First-principles data

When the reaction O-Hf(C5H5)(NMe2)2* + O → O-Hf(C5H5)(NMe2)(NMeCH2)* + OH (hydrogen abstraction by a radical; following O-H* + HfCp(NMe2)3 → O-Hf(C5H5)(NMe2)2* + HNMe2; the grafted Hf is bonded to one O of the surface) on α-cristobalite SiO2(101) surface with a single-silanol density of 4.9 nm⁻² (lateral cell area of 1.63 nm²) is calculated with r2SCAN+rVV10 (remark: not checked against measurements), the energy of the separated products relative to the separated reactants is -0.68 eV and the energy of the separated products relative to the separated reactants, at the best site found is -0.74 eV. We ran r2SCAN on r2SCAN+rVV10 geometries on intact adsorbed MgCp2 on amorphous Si3N4 with NH2 and NH surface densities of 4.3 and 4.3 nm⁻², respectively (surface concentration Γ = 0.86 nm⁻²) (remark: one small patch, and a learned potential made the glass; the surface is metastable, as it has a lower form; partly dissociated, with a bond stretched by over 18%) and found that its ΔE_vac (adsorbate-covered minus adsorbate-free surface) is 1.32 eV. When the reaction Al(C2H5)(MeCp)* → Al(C2H5)* + (MeCp)* on Al/Sc-terminated Al3Sc(111) is calculated with optB88-vdW//rev-vdW-DF2 (remark: the same calculation in rev-vdW-DF2 missed its lab check), the activation energy from the adsorbed reactant is 0.11 eV. When C40 niobium disilicide (r2SCAN-optimized geometry) is calculated with r2SCAN + spin-orbit coupling + Boltzmann transport with a constant relaxation time (remark: the same calculation in r2SCAN missed its lab check on Hall coefficients for a constant mean free path; the mean Hall coefficient's sign depends on the scattering that is assumed), the ordinary Hall coefficient for B ∥ a and ωcτ ≪ 1 at 295 K (RH < 0 for electrons) is -2.07 ×10⁻¹⁰ m³/C, the low-field ordinary Hall coefficient RH at 295 K for B ∥ c is 2.93 ×10⁻¹⁰ m³/C and the ordinary ⟨RH⟩ (295 K, B → 0, orientation average) is -0.404 ×10⁻¹⁰ m³/C. When the gas-phase reaction SeH(NiPr2) → SeH + NiPr2 is calculated with r2SCAN-D4//PBE0-D3(BJ) (remark: not checked against measurements), the enthalpy of bond dissociation at 298 K is 169.9 kJ/mol. When an O atom (bonded to 1 In, 1 Ga and 2 Zn; 3.22 Å from the defect) at an O vacancy (charge +2; the missing O was bonded to 1 In, 1 Ga and 1 Zn; nearest metals In at 2.1 Å, Zn at 2.2 Å, Ga at 2.4 Å, Zn at 2.9 Å and Zn at 3.0 Å) in InGaZnO4 in the amorphous state is calculated with LAK on r2SCAN geometries (remark: such values missed their lab check; a learned potential made the glass), the NQCC C_Q for ¹⁷O is 2.55 MHz. When a free-standing (101) slab of tetragonal (P42/nmc) HfO2 with 6 cation layers (indices based on a 3.6 × 3.6 × 5.2 Å unit cell, no adsorbates, 2 Al_Hf + 1 V_O per 45 Å² cell, dopants at the slab center) is calculated with r2SCAN on r2SCAN+rVV10 geometries (remark: not checked against measurements; the doped film is only metastable), the Al solution energy referenced to α-Al2O3 and m-HfO2 is 1.099 eV per Al and the absolute difference in vacuum-level step between the doped and undoped films is 0.10 eV. We ran rev-vdW-DF2 on CH3OH* → CH3O* + H* on Rh(111) and found that its O-H separation at the saddle point for the dissociating bond is 1.56 angstrom, its magnitude of the imaginary vibrational wavenumber at the saddle point, slab kept rigid is 542 cm⁻¹, its total net Bader charge of the adsorbed species in the TS geometry is -0.26 e and its ΔZPE‡ (forward) is -0.23 eV. We ran harmonic transition-state theory on RPBE//rev-vdW-DF2 on the conversion of adsorbed CH2C(O)O and adsorbed oxygen into adsorbed CHC(O)O and adsorbed OH on Ru(10-11) and found that its log10 of the forward rate coefficient in s⁻¹ per surface site at 200 °C, for unit coverages of the reactants is -0.7, its log10 of the forward rate coefficient in s⁻¹ per surface site at 300 °C, for unit coverages of the reactants is 1.8, its log10 of the forward rate coefficient in s⁻¹ per surface site at 400 °C, for unit coverages of the reactants is 3.6 and its common logarithm of the rate constant of the back reaction in s⁻¹ per site, at 300 °C and unit coverages is 5.4. We ran rev-vdW-DF2//r2SCAN+rVV10 on the reaction C2H3O2* + H2O → AcOH + OH* at a full inhibitor layer of acetic acid (bound by AcOH → C2H3O2* + ½ H2; 7.4 per nm²) on bare W(110) surface (slab cell with a surface area of 1.48 nm²) (remark: r2SCAN+rVV10 missed its lab check on layers' densities and losses; a higher saddle may lie on the way; an unconfirmed saddle) and found that its activation energy Ea referenced to the adsorbed state is 2.29 eV and its ETS relative to the separated reactants is 2.13 eV. We ran HISS on O interstitial in amorphous In-Zn-O (In:Zn = 1:3) (at a site where it rests at charge 0 as a peroxide ion, with O bonded to Zn at 2.00 Å, Zn at 2.08 Å, Zn at 2.22 Å, and O bonded to Zn at 2.04 Å, In at 2.13 Å, Zn at 2.13 Å, Fermi level at the conduction band minimum, against ½O2) (remark: a learned potential made the glass; not checked against measurements, and a related check on crystals missed; one site in one model) and found that its E_f (q = 0) is 0.86 eV and its E_f (q = -2) is -0.98 eV. When MoOCl4 adsorbed on a full inhibitor layer of ethanol (bound by EtOH → C2H5O* + ½ H2; 5.9 per nm²), less one molecule per cell, on bare Mo(110) (1.54 nm² cell, gas at 10 Pa) is calculated with transition-state theory on optB88-vdW//r2SCAN+rVV10 (remark: not checked against measurements; the adsorbed precursor is ionized, so this holds only at about one per cell; the reference layer relaxed to a lower form; with estimated vibrations), the base-10 logarithm of the equilibrium fractional coverage of the intact adsorbate at 400 °C, without reactions is 0.0. When an O vacancy near the interface of amorphous Al2O3 on amorphous InGa3Zn2O8 (2.6 Å into the amorphous InGa3Zn2O8 from interface 1) is calculated with HISS (remark: one site in one model; the glass itself may hold the carrier; includes a wider rearrangement of the stack; a lower structure may be missing; the same calculation in HSE06 missed its lab check), the E(+2/0) − EV, with EV of amorphous InGa3Zn2O8 is 3.20 eV. We ran DFT (r2SCAN) on ZrO2 (polar orthorhombic, No. 29) doped with Nb on 12.5% of cation sites and N on 6.25% of anion sites (fully relaxed, single Zr28Nb4O60N4 SQS) (remark: not checked against measurements) and found that its computed energy band gap (counting any defect levels) is 3.05 eV. When Al on W's site in W2C (P-31m) (rich limits set by the pure elements or spontaneous vacancies, ignoring other compounds) is calculated with RPBE on r2SCAN geometries (remark: not checked against measurements), the solution energy of Al under W-rich conditions, relative to bulk Al is 0.18 eV and the solution energy of Al under C-rich conditions, relative to bulk Al is 0.13 eV. We ran PBE0-D3(BJ)/SMD//B3LYP-D4 on the aqueous cleavage of the Si-O bond of SiF3-OSiH3 (a cluster model of SiO2) by HCl (3 further explicit waters, etchant at 1 mol/L, its parts already together, associative path) (remark: this method missed its lab check) and found that its effective activation Gibbs energy at 25 °C (maximum rise above the lowest preceding minimum, reactants included) is 83.8 kJ/mol and its log10 of the pseudo-first-order Eyring rate constant per bond in s⁻¹ at 25 °C and 1 mol/L preassociated etchant is -1.9. We ran transition-state theory on r2SCAN+rVV10 on the reaction Mo(cht)(CO)3 → C10H7MoO3* + H* (by C-H scission; Mo(cht)(CO)3 = tricarbonyl(cycloheptatriene)molybdenum) on bare TiSi2 (C54) (001) (in-plane cell area 1.57 nm², pressure of the gas 10 Pa) (remark: this method missed its lab check on sticking probabilities; a lower path may exist; a lower, reacted state exists; assumes that the H is carried off; includes a rearrangement of the surface; other bonds change too; the adsorbed molecule has a nearly broken bond; the slab has a lower form) and found that its log10 of the net rate per site in s⁻¹ at 150 °C, for this reaction in the absence of competing ones is -0.9, its log10 of the net rate per site in s⁻¹ at 250 °C, for this reaction in the absence of competing ones is 1.3, its log10 of the net rate per site in s⁻¹ at 350 °C, for this reaction in the absence of competing ones is 2.8 and its log10 of the net rate per site in s⁻¹ at 450 °C, for this reaction in the absence of competing ones is 3.7. When Bi-doped m-Hf0.5Zr0.5O2 (P21/c), 18.8 cat% Bi, with 4.69% compensating O vacancies (fully relaxed, single Hf13Zr13Bi6O61 SQS) is calculated with DFT-LDA (remark: not checked against measurements), the relative energy with respect to the ferroelectric Pca2_1 phase is 23.5 meV per formula unit. We ran hybrid DFT (HSE06) on F_i–F_i in bixbyite diindium trioxide (charge -1, spin 1/2, about C1 symmetry, nucleus: F with 2 In at 2.12 to 2.16 Å and 1 O at 2.31 Å, part of the defect, 2.31 Å from the atom with the most spin) (remark: in a test radical the isotropic part was over 25% off the all-electron value) and found that its ¹⁹F isotropic hyperfine interaction A_iso is 110 MHz and its b(¹⁹F) in A∥ = a + 2b is 117 MHz. When the reaction HF + SiF3(GeH3) → SiF4 + GeH4 in aqueous solution (purely implicit solvation in pure water, undissociated molecules at 1 M) is calculated with DLPNO-CCSD(T)/CBS//B3LYP-D4 plus ωB97M-V/SMD solvation (remark: checked against only a few measurements; the continuum hydrates HF too weakly), the ΔG_rxn at 25 °C is -116.9 kJ/mol. When a Pb_Hf center in m-hafnium(IV) oxide (most stable configuration of each charge state) is calculated with hybrid DFT (HSE06) (remark: not checked against measurements), the formation energy change ΔE_form of the defect in charge state 0 for a -1.5% hydrostatic change in cell volume is 78 meV, the formation energy change ΔE_form of the defect in charge state 0 for a +1.5% hydrostatic change in cell volume is -86 meV, the formation energy at -2% (001) biaxial strain relative to the unstrained crystal, q = 0 is 102 meV, the formation energy at +2% (001) biaxial strain relative to the unstrained crystal, q = 0 is -126 meV, the formation energy relative to the unstrained crystal at -1% strain under [100] uniaxial stress, defect charge 0 is 18 meV and the formation energy relative to the unstrained crystal at +1% strain under [100] uniaxial stress, defect charge 0 is -22 meV. When substitutional defect Ni_W in an unsupported 2H-WS2 sheet one monolayer thick is calculated with hybrid DFT (HSE06) (remark: a hybrid suits the metal reservoir poorly; a lower bound, as the guest's own compounds aren't counted; not checked against measurements), the E_f (q = 0, W-rich, μ_Ni = μ(fcc Ni)) is 4.77 eV and the E_f (q = 0, S-rich, μ_Ni = μ(fcc Ni)) is 2.03 eV. When Sr-Ge co-doped wurtzite GaN with 8.33% Sr and 8.33% Ge on the cation sites (fully relaxed, single Ga40Sr4Ge4N48 SQS) is calculated with DFT (r2SCAN) (remark: not checked against measurements), the a is 3.241 angstrom and the lattice parameter c is 5.278 angstrom. We ran TASK on a stack of SiO2 on the polar faces of 4H-SiC (model 3) (interface 2, the C face, (000-1), of 4H-SiC against SiO2) (remark: one small model of the interface; the same calculation in HSE06 missed its lab check) and found that its valence band offset (VBM of 4H-SiC less that of amorphous SiO2) is 2.43 eV and its conduction band offset (CBM of amorphous SiO2 less that of 4H-SiC) is 3.11 eV. When the reaction Ti(NH2)Cl3* → Ti(NH2)Cl2* + Cl* on N/Ti-terminated TiN(100) is calculated with RPBE//rev-vdW-DF2, the activation energy from the adsorbed reactant is 1.06 eV. We ran rev-vdW-DF2 on CH3CH(CH2)CH3-precovered (3.4 nm⁻²), Al-terminated θ-CuAl2(001) with adsorbed CuCl (lateral cell area: 1.46 nm²) (remark: the surface itself rearranges) and found that its d_min(Cu_ads-Cu_surf) is 2.38 angstrom, its shortest Cu–Al bond length between adsorbate and surface is 2.42 angstrom, its shortest Cl–Al bond length between adsorbate and surface is 2.42 angstrom and its adsorbate Cu–Cl bond length is 2.27 angstrom. We ran r2SCAN on HSE06 geometries on N on Si's site next to Pt on Si's site in diamond cubic Si (Fd-3m) (charge 0, spin 1/2, about C1 symmetry, nucleus: Si with 3 Si at 2.35 to 2.36 Å and 1 Pt at 2.37 Å, 2.37 Å from the atom with the most spin) (remark: this charge is never the stable one; the isotropic part lacks core polarization) and found that its isotropic HFCC of ²⁹Si is -134 MHz and its anisotropic HF interaction constant b for ²⁹Si (defined by A∥ = a + 2b) is -19.0 MHz. We ran CCSD(T)//ωB97X-D3(BJ) on the gas-phase dissociative ionization e⁻ + NEt → H2CN + CH3⁺ + 2 e⁻ (parent molecule: ethylnitrene) (remark: not checked against measurements) and found that its thermochemical reaction threshold ΔE(0 K) is 10.70 eV. We ran rev-vdW-DF2//r2SCAN+rVV10 on HfCl4 adsorbed on fluorinated β-Ga2O3(010), with 2.9 terminal F and 8.7 bridging F per nm² (coverage 0.73 per nm², reacted: split into HfCl3 (on F and Ga) and Cl (on Ga), 1 Hf-Cl bond opened) (remark: not checked against measurements; the surface is metastable, as it has a lower form; other products may be lower) and found that its reaction energy for chemisorption from the gas, with reaction at the surface (negative = exothermic) is -1.94 eV. When the aqueous cleavage of the Si-O bond of Si(OH)2-O in the ring Si(OH)2O(SiH2O)3 (a cluster model of SiO2) by water (associative mechanism, in pure water, 3 extra water molecules treated explicitly) is calculated with ωB97M-V/SMD//B3LYP-D4 (remark: this method missed its lab check), the Eel(reactant complex) − Eel(separated reactants) is -43.1 kJ/mol, the Eel(TS1, Si-O formation) − Eel(separated reactants) is -5.5 kJ/mol, the electronic energy of adduct IM1 with respect to the separated reactants is -7.4 kJ/mol, the ΔE_elec of transition state TS2 (2-fold H transfer) vs. separated reactants is 23.9 kJ/mol, the INT2 (adduct) electronic energy relative to infinitely separated reactants is 17.8 kJ/mol and the ΔEel(TS3, Si–O cleavage + H transfer) vs. separated reactants is 25.9 kJ/mol. We ran DFT (r2SCAN) on Ge at the fcc Cu Σ5 (310)[001] symmetric tilt GB (one segregated atom for every 0.81 nm² of boundary) (remark: only its sign was checked against measurements) and found that its Rice-Wang ΔW_sep per solute, no solute migration to a better surface site after cleavage (< 0 embrittling) is -0.56 eV and its change in work of separation per unit area (solute left in its as-cleaved position) is -0.11 J m-2. When a shorted metal-ferroelectric-metal structure of Pca2_1 Hf0.5Zr0.5O2(001) with W(110) as top and bottom electrodes (10 cation monolayers, no alloy disorder, single-domain state, abrupt contacts to bcc W strained onto the film, P defined relative to centrosymmetric cubic fluorite) is calculated with PBEsol on r2SCAN+rVV10 geometries (remark: the same calculation in HSE06 missed its lab check), the n-type Schottky barrier with polarisation pointing away from the interface is 1.30 eV, the electron barrier height for polarization directed toward the interface is 1.63 eV, the EF − EV at the interface that the polarisation points away from is 2.74 eV and the hole injection barrier at the electrode to which the polarization points is 2.41 eV.